compound & case & method & remark & ΔE_vac relative to the adsorbate-free surface [eV] \\
\hline
hydroxylated monoclinic ZrO2(-111), with 4.5 bridging OH per nm² & intact adsorbed H2S, coverage 0.75 per nm² & r2SCAN on r2SCAN+rVV10 geometries & at best metastable, as a reacted form is lower & -0.05 \\
low (α) cristobalite SiO2(101) with 4.9 Si-H per nm² & intact adsorbed AlCl3, areal coverage of 0.61 per square nanometer & r2SCAN on r2SCAN+rVV10 geometries & - & 0.75 \\